compound, space group, system, functional, remark, result
NiV3, Pm-3n, "substitutional Bi on the vanadium site, 1 out of 24", N12, doubtful: it includes the strain energy of another functional's geometry, substitutional energy 1.30 eV
Ge10SiSn5, P3m1, "neutral Ge vacancy (site 8 of 10), 48 atoms/cell", DFT (PBEsol), "doubtful: the moment doesn't fit the electron count, so bands are partly filled on this k-mesh", total spin magnetic moment of the cell 0.639 μ_B; max. atomic spin moment ms 0.039 μ_B
GeNiTi, P4/nmm, "neutral antisite Ti on the Ni sublattice, 24 atoms/cell", HISS, -, "near-Fermi-level density of states (DOS, window half-width ≈ 0.4 eV) 0.369 states/eV per atom"
Ir27RhTi4, Cmmm, -, HSE06 hybrid DFT, -, "near-Fermi-level density of states (DOS, window half-width ≈ 0.4 eV) 0.538 states/eV per atom"
CCr2N3W2, P-6m2, -, r2SCAN meta-GGA, -, "near-Fermi-level density of states (DOS, window half-width ≈ 0.4 eV) 0.554 states/eV per atom"
SeSn, -, "substitutional Ag on the Sn site in a sheet, 1 out of 18", SG4, -, work function 4.25 eV
In5Nb2, -, "(100) surface slab, film thickness ~10 Å", mBEEF, -, theoretical Eg 0.00 eV
MoNi2Si2, P4/mbm, "neutral Si vacancy, 30 atoms/cell", r2SCAN meta-GGA, -, "near-Fermi-level density of states (DOS, window half-width ≈ 0.4 eV) 0.527 states/eV per atom"
Co3CuS8, R-3, "Mn substituting for Co, 1 in 6", DFT (PBEsol), -, "near-Fermi-level density of states (DOS, window half-width ≈ 0.4 eV) 0.518 states/eV per atom; spin polarisation of the electronic states near the Fermi level 10.02 %; total spin magnetic moment of the cell 1.377 μ_B; max. atomic spin moment ms 0.370 μ_B"
LaRu, P6_3/mmc, -, HSE06 hybrid DFT, doubtful, "near-Fermi-level density of states (DOS, window half-width ≈ 0.4 eV) 0.368 states/eV per atom"
NaCl-type InP, -, "substitutional Ir on the In site, doped with 25% iridium", optB88-vdW, -, "near-Fermi-level density of states (DOS, window half-width ≈ 0.4 eV) 0.413 states/eV per atom"
HfMn2Nb, Fm-3m, "neutral Nb vacancy, 32 atoms/cell", PBEsol+DMFT, -, largest long-lived d-shell local moment in the paramagnetic state 0.681 μ_B; largest unscreened (instantaneous) d-shell local moment 2.013 μ_B
Mg3HfAu4, P4/mmm, -, PET-OMAD-S (machine-learned potential), -, E_f -0.58 eV per atom
Mg3Pt2Zr(110) slab, Pmc2_1, 11.2 Å thick layer, r2SCAN+SOC, -, "near-Fermi-level density of states (DOS, window half-width ≈ 0.2 eV) 0.555 states/eV per atom"
KAuCl2, C2/m, "(100) surface, 8.1 Å film", HISS+SOC, -, theoretical Eg 5.55 eV
MgSSc3, Pm-3m, "substitutional Se on the S site, doped with 12.5% selenium", r2SCAN meta-GGA, -, a 4.891 angstrom; average distance from the dopant site to its 6 nearest neighbors 2.506 angstrom; relative change in mean atomic volume 1.270 %